Calculated properties

According to LAK on r2SCAN geometries, a Zn atom (bonded to 4 O; 3.83 Å from the defect) at an O vacancy holding one H (charge -1; as H on metal; the missing O was bonded to 1 Ga and 3 Zn; nearest metals Ga at 1.7 Å, Zn at 1.8 Å, Zn at 2.3 Å, Zn at 2.6 Å and Zn at 3.1 Å) in amorphous GaZnO_x (Ga/Zn = 1/5) (remark: such values missed their lab check; a learned potential made the glass; it may ionize in a larger cell; metals trap two of the electrons, and in HSE06 such forms are almost never as stable as charge +1; the sign means little, as η is near 1) has a nuclear quadrupole coupling constant C_Q of ⁶⁷Zn of -21.7 MHz.
At the r2SCAN with semicore states level, a Zn atom (bonded to 4 O at 1.94 to 2.05 Å) in amorphous GaZnO_x (Ga/Zn = 1/2) (no defects, quench #5) (remark: such values missed their lab check; a learned potential made the glass) shows a nuclear quadrupole coupling constant C_Q of ⁶⁷Zn of 29.8 MHz.
According to DFT-r2SCAN, a Zn atom (bonded to 4 O; 2.88 Å from the defect) at interstitial H (charge +1; as a hydroxyl; nearest metals Zn at 2.4 Å, Zn at 2.4 Å, Zn at 2.5 Å, Zn at 2.6 Å and In at 2.6 Å) in amorphous InZnO_x (In/Zn = 1/2) (remark: such values missed their lab check; a learned potential made the glass) has a nuclear quadrupole coupling constant C_Q of ⁶⁷Zn of 26.4 MHz and an asymmetry parameter of the nuclear quadrupole interaction of 0.22.
According to r2SCAN with semicore states, a Zn atom (bonded to 4 O at 1.95 to 2.02 Å) in amorphous 2:1:3 indium-gallium-zinc oxide (no defects, quench #5) (remark: such values missed their lab check; a learned potential made the glass) has a nuclear quadrupole coupling constant C_Q of ⁶⁷Zn of 20.5 MHz.